First-principles data

When the band of the torsion of OH bonded to Si (mixed with the bend of OH bonded to Al; one mode per cell) at the reacting site before the step Al-O-H* + Hf(NMe2)4 → Al-O-Hf(NMe2)3* + HNMe2 (earlier: AlMe3 monomer binds at O-H and loses Me as CH4, then H2O replaces the grafted group's Me with OH, releasing CH4 (twice)) on α-cristobalite SiO$_{2}$(101) surface with 4.9 single silanol groups per nm² (cell area 1.6 nm²) is calculated with DFT-PBEsol (remark: such values missed their lab check in r2SCAN+rVV10), the harmonic wavenumber is 962 cm-1.